Computed values

[ωB97M-V without VV10//ωB97X-D3(BJ)] gaseous Sn(OH)4, name: tetrahydroxotin (remark: not checked against measurements): average static electronic dipole polarizability = 7.85 Å^3
[LDA on r2SCAN geometries] lead monotelluride (PbTe) (Fm-3m, no. 225), glide on (001) with slip vector 1/2[110], glide plane in the 3.27 Å interlayer gap (remark: not checked against measurements): γus (normal relaxation only) = 367 mJ/m²
[ωB97X-D3(BJ)] gaseous IrO2(OH)⁺, doublet, cation of: hydroxodioxoiridium: net atomic charge of iridium in the Hirshfeld scheme = 0.95 e, Hirshfeld charge q per single-atom O ligand on the central Ir = -0.03 e, Hirshfeld charge of the hydroxo ligand = 0.11 e, Hirshfeld spin population on the Ir atom = 0.45, Hirshfeld Nα − Nβ for each terminal O on the central Ir = 0.19, Hirshfeld fragment spin population ρ_spin of the hydroxo ligand = 0.18
[r²SCAN] one added water molecule (whole or as two hydroxyls) in amorphous In-Ga-Zn oxide (In:Ga:Zn = 2:1:3), charge 0, as two hydroxyls, with O bonded to Zn at 2.16 Å, In at 2.19 Å, Zn at 2.29 Å, and O bonded to Zn at 2.02 Å, Zn at 2.16 Å, In at 2.16 Å (remark: a learned potential made the glass): ω_max of the defect (harmonic, host fixed) = 3473 cm⁻¹, mean Bader charge on those oxygen atoms = -1.27 e
[harmonic transition-state theory on RPBE//rev-vdW-DF2] surface reaction CH2* + O* ⟶ CH* + OH* on the Ni(111) slab: log10 of the forward rate constant in s⁻¹ at 200 °C, per site at unit coverages = 1.4, log10 of the forward rate constant in s⁻¹ at 300 °C, per site at unit coverages = 3.5, log10 of the forward rate constant in s⁻¹ at 400 °C, per site at unit coverages = 5.0, log10 of the reverse reaction rate per site in s⁻¹ at unit coverages and 300 °C = 2.4
[r²SCAN] erbium-doped Hf0.5Zr0.5O2, monoclinic P21/c polymorph, 6.25% cation-site substitution, 1.56% of O sites vacant as compensation, +2% biaxial strain relative to the polar phase's (001) plane, lowest-energy orientation for this phase, one Hf15Zr15Er2O63 SQS cell (remark: not checked against measurements): average low-frequency dielectric constant at constant strain = 18.5, strain-clamped static permittivity along the film normal, with both the long axis and the twofold axis in the plane of the film = 20.6, tr(ε∞)/3 = 4.61, smallest principal component of the clamped static dielectric tensor = 16.0, second-largest principal static permittivity at constant strain = 18.8, largest principal static dielectric constant at fixed strain = 20.7
[rev-vdW-DF2] splitting of chemisorbed MoO2Br into adsorbed MoOBr and an oxygen adatom on Si-terminated Mo3Si(110) (remark: this method puts whole depositions too far uphill): reaction energy with each species adsorbed separately = 0.16 eV
[r²SCAN] amorphous InGaZnO_x (In/Ga/Zn molar ratio 1/3/6), O atom (bonded to 4 Zn; 2.71 Å from the defect) at an O vacancy holding one H (charge -1; as H on metal; the missing O was bonded to 2 Ga and 2 Zn; nearest metals Ga at 1.8 Å, Ga at 2.2 Å, Zn at 2.4 Å, Zn at 2.6 Å and Zn at 2.9 Å) (remark: such values missed their lab check; a learned potential made the glass; metals trap two of the electrons, and in HSE06 such forms are almost never as stable as charge +1): oxygen-17 quadrupolar coupling C_Q = -2.67 MHz, η (EFG) = 0.66
[LAK on r2SCAN geometries] amorphous InGaZnO_x (In/Ga/Zn molar ratio 2/2/1), O atom (bonded to 2 Ga and 2 Zn at 1.89 to 2.17 Å), defect-free, melt-quenched sample 6 (remark: such values missed their lab check; a learned potential made the glass): oxygen-17 quadrupolar coupling C_Q = 3.97 MHz
[r2SCAN with half a core hole] amorphous-phase InGaZnO4, O atom (of a hydroxyl; neighbours Zn at 2.05 Å (which has 4 O), Zn at 2.09 Å (5 O), In at 2.28 Å (6 O); H at 0.971 Å; 0.97 Å from the defect) at interstitial H (charge +1; as a hydroxyl; nearest metals Zn at 2.3 Å, Zn at 2.3 Å, Zn at 2.5 Å, In at 2.6 Å and Ga at 2.9 Å) (remark: such values missed their lab check; a learned potential made the glass): O K-edge XAS onset shift vs. the same atom in the defect-free structure = 2.53 eV, defect-induced shift of the same atom's O K-edge absorption centroid = 1.39 eV
[HSE06+D3(BJ)//r2SCAN+rVV10] clean m-HfO2(-111) surface with an adsorbed Ni_4 cluster, without surface reaction (remark: the same calculation in r2SCAN+rVV10 missed its lab check): energy of the heaped or upright form less the flat-lying form = 0.41 eV
[HSE06] α-quartz SiO2 (P3221), Al on Si's site next to interstitial H, charge -1, spin 1/2, about C1 symmetry, nucleus: O with 2 Si at 1.61 to 1.62 Å, 2.45 Å from the atom with the most spin (remark: this charge is never the stable one): oxygen-17 hyperfine interaction tensor eigenvalue closest to zero = -8.83 MHz, ¹⁷O A-tensor eigenvalue of intermediate magnitude = -8.90 MHz, largest-magnitude principal value of the ¹⁷O hyperfine tensor = -19.4 MHz, core spin-polarisation contribution to A_iso(¹⁷O) = 2.40 MHz
[PBE0-D3(BJ)] the gas-phase reaction GeH3Ph → GeH3 + Ph: d(Ge-C) to the leaving ligand in the reactant = 1.939 Å, total Mayer-Wiberg bond order to the leaving ligand = 0.93, relaxed force constant of the dissociating bond = 275 N/m, total Bader charge of the departing ligand in the reactant complex = -0.39 e, vertical bond dissociation energy, electronic energy only = 378 kJ mol⁻¹
[collision-limit rate theory on ωB97M-V//ωB97X-D3(BJ)] the gas-phase protolysis Al(CH3)2Cl + N2H4 → Al(NH2NH)(CH3)2 + HCl (remark: this method missed its lab check on rates; no saddle was found, and the real rate may be far lower; the pair may be trapped as a complex; a second search found a slower path, over a saddle): common logarithm of an upper bound on the second-order rate coefficient in cm³ molecule⁻¹ s⁻¹ at 100 °C in the infinite-pressure limit = -20.6, common logarithm of an upper bound on the second-order rate coefficient in cm³ molecule⁻¹ s⁻¹ at 200 °C in the infinite-pressure limit = -18.4, common logarithm of an upper bound on the second-order rate coefficient in cm³ molecule⁻¹ s⁻¹ at 300 °C in the infinite-pressure limit = -16.9, common logarithm of an upper bound on the second-order rate coefficient in cm³ molecule⁻¹ s⁻¹ at 400 °C in the infinite-pressure limit = -15.8
[scalar-relativistic ωB97M-V] an isolated pair of neutral Co and Rb atoms, lowest electronic state found, head-on collision, by centre-of-mass energy (remark: not checked against measurements): internuclear separation at closest approach for E = 1 eV = 2.044 Å, internuclear separation at closest approach for E = 3 eV = 1.805 Å, internuclear separation at closest approach for E = 10 eV = 1.521 Å, internuclear separation at closest approach for E = 30 eV = 1.271 Å, internuclear separation at closest approach for E = 100 eV = 1.011 Å, internuclear separation at closest approach for E = 300 eV = 0.801 Å
[HSE06 on r2SCAN+rVV10 geometries] non-polar orthorhombic (Pbcn) Hf0.5Zr0.5O2 with Y on 6.25% of the cation sites and Ta on 6.25% of the cation sites, stress-free, one quasi-random Hf14Zr14Y2Ta2O64 cell (remark: not checked against measurements): energy relative to the polar orthorhombic Pca2_1 phase = 12.6 meV per formula unit
[ωB97M-V//ωB97X-D3(BJ)] the gas-phase ion-pair formation e⁻ + Sn(NMe2)4 → Sn(NMe2)3⁺ + NMe2⁻ + e⁻ (remark: not checked against measurements): 0 K thermochemical threshold energy = 8.23 eV
[GGA-PBEsol] columbium (Nb) (Im-3m, no. 229), vacancy-mediated jump of one Mn solute atom into an adjacent vacant Nb site, jump vector (0.5, 0.5, 0.5) in fractional coordinates, jump length 2.86 Å (remark: not checked against measurements): migration energy Em = 0.94 eV
[rev-vdW-DF2] adlayer of atomic Si on Si-terminated IrSi(011) (axes b < a < c), slab area 1.57 × 10⁻¹⁴ cm² per cell: Φ at 10.2 adsorbates per nm² = 4.92 eV, mean net charge per adsorbate from Bader analysis, coverage 10.2 per nm² = 0.28 e, Φ at 12.7 adsorbates per nm² = 4.72 eV, mean net charge per adsorbate from Bader analysis, coverage 12.7 per nm² = 0.20 e, Φ at 16.5 adsorbates per nm² = 4.77 eV, mean net charge per adsorbate from Bader analysis, coverage 16.5 per nm² = 0.16 e
[r²SCAN] amorphous InGaZnO_x (In/Ga/Zn molar ratio 1/3/2), O atom (bonded to 2 Ga and 1 Zn; to 1 In, 2 Ga and 1 Zn without the defect; 2.48 Å from the defect) at an O vacancy holding two H (charge 0; as two H on metals; the missing O was bonded to 2 In and 1 Ga; nearest metals In at 1.8 Å, Ga at 1.8 Å, In at 2.3 Å, Ga at 3.1 Å and Ga at 3.2 Å) (remark: such values missed their lab check; a learned potential made the glass): oxygen-17 quadrupolar coupling C_Q = 4.25 MHz, η (EFG) = 0.56
[r2SCAN+rVV10] diantimony tritelluride (Sb2Te3) (R-3m, no. 166), (0001) surface plane, tetradymite structure, 20.7 Å slab, relaxed in the 1×1 cell, cut between atomic planes 2.98 Å apart, with Te outermost on both sides (remark: may be a surface state): ionization energy from the highest occupied level = 4.93 eV
[scalar-relativistic PBE0] two-atom system of uncharged Ni and Sn in free space, vs. Ecm, classical scattering on the repulsive part of V(r), lowest state found (remark: not checked against measurements): transport cross section at 100 eV = 4.33 Å², transport cross section at 300 eV = 2.77 Å², transport cross section at 1000 eV = 1.49 Å², transport cross section at 3000 eV = 0.798 Å²
[r2SCAN+rVV10] (Y, Ti)-codoped Hf0.5Zr0.5O2 in the antipolar Pbca structure (6.25% and 3.12% cation substitution, respectively, with compensating vacancies at 1.56% of O sites), zero external stress, random alloy modelled by one Zr15Hf14Y2TiO63 SQS: effective coordination number of yttrium = 6.8, mean Y bond length = 2.268 Å, effective coordination number of hafnium = 6.6, mean Hf bond length = 2.128 Å, effective coordination number of zirconium = 6.7, mean Zr bond length = 2.144 Å
[transition-state theory on ωB97M-V//r2SCAN+rVV10 with a CCSD(T) cluster correction] otherwise H-covered Si(001)-2×1, reaction SiH3Cl(g) → SiH2Cl* + H* (dissociative adsorption; SiH2Cl goes to the Ge atom and H to the Si atom) at the two atoms of one dimer (bare Si and bare Ge), 2.36 nm² cell (remark: r2SCAN+rVV10 missed its lab check on barriers): log10 k_ads→TS (k in s⁻¹) at 800 °C = 11.1, log10 k_ads→TS (k in s⁻¹) at 1000 °C = 11.3